S diffusion along the Σ9 (221)[1-10] symmetric tilt grain boundary in fcc Ir
functional: r²SCAN
remark: this method missed its lab check
energy of the substitutional S above the most stable state of S there: 0.00 eV
energy of the pair of substitutional S and a vacancy on Ir sites above the most stable state of S there: 0.56 eV
energy of the S interstitial or interstitialcy above the most stable state of S there: 0.15 eV

GB diffusion of S in fcc Rh, Σ9 (114)[1-10] symmetric tilt boundary
functional: RPBE
remark: the same calculation in r2SCAN missed its lab check
energy of the substitutional S above the most stable state of S there: 0.00 eV
energy of the pair of substitutional S and a vacancy on Rh sites above the most stable state of S there: 0.71 eV
energy of the S interstitial or interstitialcy above the most stable state of S there: 0.03 eV

S transport along the coincidence interface of Mo(110) with TiN(111), Ti-terminated, 14:13 surface unit cells, twist angle 0.8°, in-plane strain in TiN of 0.2% and -2.7%
functional: RPBE
remark: the same calculation in r2SCAN missed its lab check; an idealized interface
energy of the substitutional S above the most stable state of S there: 0.00 eV
energy of the S interstitial or interstitialcy above the most stable state of S there: 0.03 eV